{"compound": "ordered Cd₀.₂₅Zn₀.₇₅S", "system": "(112̄0)-oriented slab, slab thickness of about 8 Å, indexed in the ordered cell, S atoms nearest the surface replaced with Se", "method": "DFT-PBE", "VBM depth below vacuum [eV]": 6.11}
{"compound": "MoSSe", "space_group": "P6₃mc", "system": "ultrathin sheet, 1L nanosheet", "method": "DFT (LDA)", "remark": "doubtful", "VBM depth below vacuum [eV]": 5.53}
{"compound": "rocksalt PbS(110)", "system": "d_slab = 4.2 Å", "method": "hybrid DFT (HSE06)", "VBM depth below vacuum [eV]": 5.31, "lab value": "PbS (Fm-3m): ionisation energy = 5 eV (photoemission threshold)"}
{"compound": "zincblende Si₀.₅Sn₀.₅(110)", "system": "6.4 Å slab, dangling bonds saturated with H", "method": "HSE06@PBE", "VBM depth below vacuum [eV]": 5.00}
{"compound": "Al₂Se₃(010)", "space_group": "Cc", "system": "d_slab = 13.4 Å", "method": "DFT (r2SCAN)", "VBM depth below vacuum [eV]": 6.31}
{"compound": "Hg₂P₃Cl(001)", "space_group": "C2/c", "system": "d_slab = 11.2 Å", "method": "DFT-PBE", "VBM depth below vacuum [eV]": 5.09}
{"compound": "CdTe", "system": "(110)-oriented slab, ≈9-Å-thick layer", "method": "DFT-PBE", "VBM depth below vacuum [eV]": 5.30}
{"compound": "scheelite-type CaSeO₄(001)", "system": "d_slab = 5.8 Å", "method": "HSE06@PBE", "VBM depth below vacuum [eV]": 8.92}
{"compound": "Al3Sb2As", "space_group": "P3m1", "system": "(11-20) surface, 8.6 Å film", "method": "HSE06@PBE", "VBM depth below vacuum [eV]": 5.32}
{"compound": "pyrite-type RuS2", "space_group": "Pa-3", "system": "(001) surface, 5.6 Å film", "method": "DFT (r2SCAN)", "VBM depth below vacuum [eV]": 5.15}
{"compound": "wurtzite GaP(112̄0)", "space_group": "P6₃mc", "system": "d_slab = 3.9 Å", "method": "PBEsol+D3(BJ)", "VBM depth below vacuum [eV]": 5.86, "lab value": "GaP (F-43m): ionisation energy = 6 eV (approximate)"}
{"compound": "ordered WS₁.₅Se₀.₅", "space_group": "Pm", "system": "ultrathin sheet, 1L nanosheet", "method": "r²SCAN+rVV10", "VBM depth below vacuum [eV]": 5.74}
{"compound": "SnHfO₄(100)", "space_group": "Cmmm", "system": "d_slab = 10.2 Å", "method": "DFT (LDA)", "VBM depth below vacuum [eV]": 7.57}
{"compound": "alpha-Ga2O3", "space_group": "R-3c", "system": "(0001) surface, 6.7 Å film", "method": "DFT-PBEsol", "VBM depth below vacuum [eV]": 7.25}
{"compound": "ordered Hf₀.₅Zr₀.₅S₁.₅Te₀.₅", "space_group": "Cm", "system": "ultrathin sheet, 3-layer", "method": "DFT (r2SCAN)", "remark": "doubtful: the smearing may have much effect on the result", "VBM depth below vacuum [eV]": 5.16}
{"compound": "AgCaAs(112̄0)", "space_group": "P6₃/mmc", "system": "d_slab = 6.6 Å", "method": "PBE+D3(BJ)", "VBM depth below vacuum [eV]": 4.13}
{"compound": "zinc-blende CdSe", "space_group": "F-43m", "system": "(110) surface, 11.0 Å film", "method": "HSE06@PBE", "VBM depth below vacuum [eV]": 6.24, "lab value": "CdSe (phase not stated): ionisation energy = 6.62 eV (single crystal, (110) face, 1x1 surface)"}
{"compound": "CdCl2", "space_group": "R-3m", "system": "sheet, 4 layers", "method": "DFT (LDA)", "VBM depth below vacuum [eV]": 8.11}
{"compound": "AgCl", "system": "(001) film, about 11 Å thick, with Na for the outermost Ag", "method": "DFT-PBEsol", "VBM depth below vacuum [eV]": 4.61}
{"compound": "Si₃GeSn₂(100)", "space_group": "Imm2", "system": "8.2 Å slab, dangling bonds saturated with H", "method": "revPBE", "VBM depth below vacuum [eV]": 4.45}
{"compound": "ordered In₀.₅Ga₀.₅As", "system": "(100)-oriented slab, approximately 12 Å in thickness, {11-20}-oriented in the parent hexagonal frame, phosphorus in place of the outermost arsenic", "method": "DFT-PBEsol", "VBM depth below vacuum [eV]": 5.09}
{"compound": "Cd₂HgS₂Se(112̄0)", "space_group": "P3m1", "system": "d_slab = 4.3 Å", "method": "DFT (LDA)", "VBM depth below vacuum [eV]": 6.02}
{"compound": "CdAs", "system": "(010)-oriented slab, ~8 Å thick, outermost As replaced by Sb", "method": "PBE+D4", "VBM depth below vacuum [eV]": 4.19}
{"compound": "CdPbSSe(112̄0)", "space_group": "R3m", "system": "d_slab = 6.1 Å", "method": "HSE06@PBE", "VBM depth below vacuum [eV]": 5.46}
{"compound": "SnSSe", "space_group": "P3m1", "system": "ultrathin sheet, 1L nanosheet", "method": "HSE03", "remark": "doubtful", "VBM depth below vacuum [eV]": 6.70}
{"compound": "AlB2N3", "space_group": "Cm", "system": "(010) surface, 7.9 Å film", "method": "DFT (LDA)", "VBM depth below vacuum [eV]": 5.35}
{"compound": "GeSiO₃", "space_group": "R3̄", "system": "ultrathin sheet, 1L nanosheet", "method": "rev-vdW-DF2", "VBM depth below vacuum [eV]": 6.08}
{"compound": "zincblende Si₀.₅Ge₀.₅(110)", "system": "5.9 Å slab, dangling bonds saturated with H", "method": "DFT-PBE", "VBM depth below vacuum [eV]": 4.80}
{"compound": "ZrO2", "space_group": "P42/nmc", "system": "(100) surface, 3.6 Å film", "method": "DFT (r2SCAN)", "VBM depth below vacuum [eV]": 6.42}
{"compound": "Al2NP", "space_group": "P3m1", "system": "(11-20) surface, 8.7 Å film", "method": "PBE+D3(BJ)", "VBM depth below vacuum [eV]": 5.02}
{"compound": "Ga₂CO(112̄0)", "space_group": "R3m", "system": "d_slab = 8.2 Å", "method": "DFT (r2SCAN)", "VBM depth below vacuum [eV]": 4.91}
{"compound": "Ti2N2ClBr", "space_group": "Pmm2", "system": "sheet, 1 layer", "method": "r²SCAN+rVV10", "remark": "doubtful", "VBM depth below vacuum [eV]": 6.46}